DFT results

## Ba₄N₂F in R-3m, no. 166
r²SCAN+rVV10 results
colour CIELAB (L*): 57
colour CIELAB (a*): -1
colour CIELAB (b*): -2
colour CIELAB (C*): 2

## Sc₄Rh₂CuGa in R-3m, no. 166
DFT-r2SCAN results
field gradient Vzz (Rh): -0.06 ×10²¹ V/m²
field gradient's asymmetry (Rh): 0.00
field gradient Vzz (Cu): 0.14 ×10²¹ V/m²
field gradient's asymmetry (Cu): 0.00
quadrupole coupling size (Cu): 0.768 MHz
highest NQR line (Cu): 0.384 MHz